r2SCAN meta-GGA gives the oxygen–silicon complex (OP–SiIn) in zincblende InP [F$\bar{4}$3m, No. 216] (charge +2, Cs symmetry, atom: the defect's O, with 1 Si and 1 In as neighbours) (remark: the defect has a further local mode, which wasn't calculated) a bond angle θ(Si-O-In) of 135 deg.